First-principles data

According to DFT-PBEsol, BaSbSi in No. 187 has a cell volume per atom of 31 Å³/atom. According to DFT (LDA), WRuNi$_{2}$ in No. 123 has a cell volume per atom of 12 Å³/atom.